Computed values

## CdB2O4 (Cccm), -0.8% uniaxial strain along [100]
PET-OMat-S (machine-learned potential) results
energy difference ΔE with respect to the unstrained lattice: 0.825 meV atom⁻¹
applied uniaxial stress (σ > 0 for tension): -3.366 GPa